Computed values

| compound | symmetry | case | functional | remark | calculated band gap [eV] | lab value |
|---|---|---|---|---|---|---|
| Zn2Ga2O5 | R3m | -1.5% biaxial strain in the (10-10) plane | HSE06 | - | 3.06 | - |
| barium titanium nitride (BaTiN2) | #129 | - | HSE06 | - | 1.65 | - |
| L12 Ir3Ti | - | at 20 GPa | HSE06 | - | 0.00 | - |
| intermetallic Ti2MnVPt4 | #65 | - | PBEsol+SOC | doubtful | 0.00 | - |
| Ba2GaTaO6 | Fm-3m | - | evGW@r2SCAN | - | 6.40 | - |
| Ac2Br2SSe | #115 | - | PBEsol | - | 2.77 | - |
| aluminum oxide (Al2O3) | #160 | on the lattice of Ga2O3 | SCAN+rVV10 | - | 3.85 | unstrained Al2O3 (hR10, R-3c): band gap = 8.7 eV (ceramic, >99% purity) |
| potassium rubidium platinum hydride (KRb3Pt2H4) | #115 | -1.6% uniaxial strain along [100] | ωB97X | - | 6.82 | - |